am-Ga$_{2}$O$_{3}$, Ga atom (bonded to 5 O; 2.71 Å from the defect) at an O vacancy holding two H (charge +2; as one H on metal and a hydroxyl; the missing O was bonded to 3 Ga; nearest metals Ga at 1.9 Å, Ga at 2.3 Å, Ga at 2.5 Å, Ga at 2.7 Å and Ga at 2.9 Å) by LAK on r2SCAN geometries (remark: such values missed their lab check; a learned potential made the glass) => quadrupole interaction constant C_Q of the ⁷¹Ga nucleus 20.9 MHz
amorphous indium-gallium oxide (1:5 In:Ga), Ga atom (bonded to 4 O at 1.84 to 1.90 Å) (the higher in coupling of 2 such), defect-free, quenched sample 5 by r2SCAN with semicore states (remark: such values missed their lab check; a learned potential made the glass) => quadrupole interaction constant C_Q of the ⁷¹Ga nucleus -11.3 MHz
a-In–Ga–Zn–O with cation ratio In:Ga:Zn = 1:4:1, Ga atom (bonded to 4 O; 2.79 Å from the defect) at interstitial H (charge -1; as H on metal; nearest metals Ga at 1.6 Å, Zn at 1.8 Å, Ga at 2.8 Å, Ga at 2.9 Å and In at 3.1 Å) by r2SCAN meta-GGA (remark: such values missed their lab check; a learned potential made the glass; usually not the lowest form at this charge; includes a lasting rearrangement of the glass) => quadrupole interaction constant C_Q of the ⁷¹Ga nucleus 17.3 MHz, asymmetry parameter of the nuclear quadrupole interaction 0.22
amorphous gallium-zinc oxide (5:1 Ga:Zn), Ga atom (bonded to 4 O; 2.37 Å from the defect) at two interstitial H from a split H2 (charge 0; as one H on metal and a hydroxyl; the metals nearest to either H are Ga at 1.6 Å, Ga at 2.4 Å, Ga at 2.5 Å, Zn at 2.8 Å and Ga at 3.0 Å) by LAK on r2SCAN geometries (remark: such values missed their lab check; a learned potential made the glass) => quadrupole interaction constant C_Q of the ⁷¹Ga nucleus 11.8 MHz
amorphous gallium-zinc oxide (2:1 Ga:Zn), Ga atom (bonded to 4 O; 3.07 Å from the defect) at interstitial H (charge -1; as a hydroxyl; nearest metals Ga at 2.5 Å, Ga at 2.7 Å, Ga at 3.1 Å, Ga at 3.3 Å and Ga at 3.3 Å) by r2SCAN meta-GGA (remark: such values missed their lab check; a learned potential made the glass; metals trap two of the electrons; includes a lasting rearrangement of the glass) => quadrupole interaction constant C_Q of the ⁷¹Ga nucleus 15.4 MHz, asymmetry parameter of the nuclear quadrupole interaction 0.56
amorphous indium-gallium oxide (1:2 In:Ga), Ga atom (bonded to 4 O at 1.83 to 1.88 Å), defect-free, quenched sample 7 by r2SCAN with semicore states (remark: such values missed their lab check; a learned potential made the glass) => quadrupole interaction constant C_Q of the ⁷¹Ga nucleus 25.1 MHz
amorphous gallium-zinc oxide (1:1 Ga:Zn), Ga atom (bonded to 4 O; 3.14 Å from the defect) at an O vacancy with one H 2.5 Å away (charge -1; as H on metal; the missing O was bonded to 1 Ga and 2 Zn; the metals nearest to the vacant site are Ga at 1.6 Å, Zn at 1.7 Å, Zn at 2.2 Å, Ga at 2.9 Å and Ga at 3.3 Å) by r2SCAN meta-GGA (remark: such values missed their lab check; a learned potential made the glass; metals trap two of the electrons) => quadrupole interaction constant C_Q of the ⁷¹Ga nucleus 19.5 MHz, asymmetry parameter of the nuclear quadrupole interaction 0.45
amorphous In-Ga oxide (In:Ga = 1:1), Ga atom (bonded to 4 O; 3.97 Å from the defect) at an O vacancy (charge +2; the missing O was bonded to 2 In and 1 Ga; nearest metals In at 1.9 Å, In at 2.3 Å, Ga at 2.6 Å, Ga at 3.1 Å and In at 3.2 Å) by HSE06 on r2SCAN geometries (remark: such values missed their lab check; a learned potential made the glass) => quadrupole interaction constant C_Q of the ⁷¹Ga nucleus 22.5 MHz
amorphous indium-gallium oxide (2:1 In:Ga), Ga atom (bonded to 5 O at 1.85 to 2.26 Å), defect-free, quenched sample 5 by LAK on r2SCAN geometries (remark: such values missed their lab check; a learned potential made the glass) => quadrupole interaction constant C_Q of the ⁷¹Ga nucleus 14.9 MHz
a-In–Ga–Zn–O with cation ratio In:Ga:Zn = 3:2:1, Ga atom (bonded to 4 O; 2.48 Å from the defect) at interstitial H (charge -1; as a hydroxyl; nearest metals Ga at 2.5 Å, Ga at 2.6 Å, Ga at 2.6 Å, In at 2.8 Å and In at 2.8 Å) by r2SCAN meta-GGA (remark: such values missed their lab check; a learned potential made the glass; it may ionize in a larger cell; metals trap two of the electrons, and in HSE06 such forms are almost never as stable as charge +1; includes a lasting rearrangement of the glass; the sign means little, as η is near 1) => quadrupole interaction constant C_Q of the ⁷¹Ga nucleus -7.7 MHz, asymmetry parameter of the nuclear quadrupole interaction 0.94
amorphous Ga-Zn oxide (Ga:Zn = 1:2), Ga atom (bonded to 4 O at 1.79 to 1.89 Å), defect-free, quenched sample 6 by r2SCAN with semicore states (remark: such values missed their lab check; a learned potential made the glass; the sign means little, as η is near 1) => quadrupole interaction constant C_Q of the ⁷¹Ga nucleus -19.8 MHz
a-In–Ga–Zn–O with cation ratio In:Ga:Zn = 2:3:1, Ga atom (bonded to 5 O; to 4 O without the defect; 2.74 Å from the defect) at an O vacancy with one H 6.0 Å away (charge -1; as H on metal; the missing O was bonded to 1 In and 2 Ga; the metals nearest to the vacant site are In at 2.0 Å, Zn at 2.3 Å, Ga at 2.5 Å, Ga at 3.0 Å and In at 3.1 Å) by HSE06 on r2SCAN geometries (remark: such values missed their lab check; a learned potential made the glass; it may ionize in a larger cell; metals trap two of the electrons, and in HSE06 such forms are almost never as stable as charge +1) => quadrupole interaction constant C_Q of the ⁷¹Ga nucleus 7.6 MHz